Simulation summary

monoclinic InIr (#12) by r2SCAN+SOC -> DOS within ~0.2 eV of E_F 0.590 states/eV per atom
Mo2Ga2C (P63/mmc), Ir substituting for Mo, 1 in 16 by MACE-MPA-0 (machine-learned potential) -> substitutional energy 0.87 eV
hcp Ba, point defect He_{i}^{×}, 36-atom cell by r²SCAN -> DOS within ~0.4 eV of E_F 1.708 states/eV per atom
monoclinic Pt2BaSb2 (#12), point defect Vac_{Sb}^{×} (4-fold site), 40-atom cell, from the pure elements by GGA-PBEsol (remark: doubtful) -> energy of formation 1.55 eV
tetragonal AgMgCa4 (#123), point defect Cd_{Ag}, 1 in 4 by r2SCAN+rVV10 -> DOS within ~0.4 eV of E_F 0.851 states/eV per atom
trigonal Cu4NaSe3S (#156) by r²SCAN -> V/N 18.7 Å³/atom
tetragonal ordered Cd0.2Hg0.8S0.2Se0.8(100) slab (#119), 6.4 Å film by r2SCAN+SOC (remark: doubtful: it includes the strain energy of another functional's geometry) -> specific surface energy 0.26 J m⁻²
orthorhombic CoRu5MoW (#38), point defect W_{Co}^{×}, 32-atom cell by HSE -> DOS within ~0.4 eV of E_F 0.614 states/eV per atom
rhombohedral Ga5N2P2Sb(11-20) slab (#160), 5.5 Å film by GGA-PBEsol -> IP 4.56 eV
monoclinic Ni2Pt2TiHf2As4 (#6), point defect Pd_{Ni} (9-fold site), 1 in 6 by r²SCAN -> lattice constant a 6.421 Å, length of lattice vector b 3.841 Å, unit-cell edge length c 7.422 Å, average distance from the dopant site to its 9 nearest neighbors 2.667 Å, change in average atomic volume 0.957 %
cubic RhKCs2F6 (#225), point defect Vac_{Cs}^{×}, 40-atom cell, from the pure elements by r2SCAN+D3(BJ)-ATM -> energy of formation 4.80 eV
FePd3 (R-3m), (11-20) surface, 4.1 Å film by r2SCAN+rVV10 -> DOS within ~0.2 eV of E_F 0.731 states/eV per atom, electron spin polarization in an energy window around E_F -47.95 %, highest spin moment of any atom 3.374 μB
Cr4AgZnS8 (I-4m2), neutral Cr-on-S antisite (next to 3 Cr and 1 Zn), 28-atom cell, from the pure elements by r²SCAN (remark: doubtful: it includes the strain energy of another functional's geometry) -> energy of formation 3.03 eV
tetragonal PtRh3 (#139) by r²SCAN -> DOS within ~0.4 eV of E_F 1.456 states/eV per atom, shear modulus (VRH average) 145.9 GPa, aggregate Young's modulus Y (VRH) 373.0 GPa, Poisson's ratio ν_H in the Hill approximation 0.278, polycrystalline P-wave velocity 5.659 km s⁻¹, transverse acoustic velocity v_T in polycrystalline form 3.136 km s⁻¹
monoclinic Ga2La5 (#15) by r²SCAN -> DOS within ~0.4 eV of E_F 1.055 states/eV per atom
CsTl2NbTe4 (I-42m), (100) surface, 8.2 Å film by r²SCAN -> IP 5.47 eV